{"formula": "ZnCdS2", "sg": "P-4m2", "xc": "PBE+U", "formation energy referenced to the F-43m phases of CdS and ZnS [meV per atom]": 18.83}